We ran r2SCAN with a full core hole on an O atom (neighbours Zn at 1.87 Å (which has 4 O), Zn at 1.98 Å (5 O), In at 2.08 Å (6 O), In at 2.22 Å (6 O)) in a-InGaZnO4 (cooling rate 270 K/ps) (non-defective cell, melt-quench realization 3, spectrum broadened by 1 eV, photon energies calibrated using the experimental ZnO peak) (remark: such values missed their lab check; a learned potential made the glass) and found that its O K-edge absorption onset at a cross section of 0.25 Mb is 532.28 eV, its O K-edge XAS centroid (528–548 eV) is 538.78 eV, its E_peak (O K-edge XAS, peak 1 of 2) is 534.7 eV and its O K-edge absorption peak energy (2nd of 2 peaks) is 538.3 eV.

When an O atom (of a hydroxyl; neighbours Zn at 1.97 Å (which has 5 O), In at 2.31 Å (5 O), In at 2.34 Å (5 O); H at 0.998 Å; 1.0 Å from the defect) at interstitial H (charge +1; as a hydroxyl; nearest metals Zn at 2.3 Å, Zn at 2.3 Å, In at 2.6 Å, In at 2.9 Å and In at 3.0 Å) in amorphous InGaZnO_x (In/Ga/Zn molar ratio 3/1/2) (1 eV smearing, energy calibration from the experimental ZnO peak position) is calculated with r2SCAN with a full core hole (remark: such values missed their lab check; a learned potential made the glass), the O K-edge absorption onset at a cross section of 0.25 Mb is 533.16 eV, the O K-edge XAS centroid (528–548 eV) is 539.30 eV, the E_peak (O K-edge XAS, peak 1 of 4) is 535.1 eV, the O K-edge absorption peak energy (2nd of 4 peaks) is 537.0 eV, the photon energy at the 3rd of 4 O K-edge absorption maxima is 539.5 eV and the position of the 4th of 4 absorption peaks at the O K edge is 546.3 eV.

We ran r2SCAN with a full core hole on the mean spectrum of 32 random O atoms in amorphous InGaZnO_x (In/Ga/Zn molar ratio 5/1/3) (undefected, smeared by 1 eV, with the energy correction that puts the ZnO peak at its measured position) (remark: such values missed their lab check; a learned potential made the glass) and found that its O K-edge absorption onset at a cross section of 0.25 Mb is 531.68 eV, its O K-edge XAS centroid (528–548 eV) is 538.39 eV, its E_peak (O K-edge XAS, peak 1 of 2) is 533.8 eV and its O K-edge absorption peak energy (2nd of 2 peaks) is 537.2 eV.

We ran r2SCAN with half a core hole on an O atom (neighbours Ga at 1.87 Å (which has 4 O), Ga at 1.88 Å (4 O), Ga at 1.91 Å (3 O); 3.16 Å from the defect) at an O vacancy (charge 0; the missing O was bonded to 2 In and 1 Ga; nearest metals Ga at 1.5 Å, In at 1.7 Å, In at 2.7 Å, Ga at 3.1 Å and Ga at 3.2 Å) in amorphous In-Ga mixed oxide with a molar In-to-Ga ratio of 1:1 (1 eV smearing, energy calibration from the experimental ZnO peak position) (remark: such values missed their lab check; a learned potential made the glass) and found that its O K-edge absorption onset at a cross section of 0.25 Mb is 532.93 eV, its O K-edge XAS centroid (528–548 eV) is 539.32 eV, its E_peak (O K-edge XAS, peak 1 of 3) is 536.4 eV, its O K-edge absorption peak energy (2nd of 3 peaks) is 540.1 eV and its photon energy at the 3rd of 3 O K-edge absorption maxima is 544.1 eV.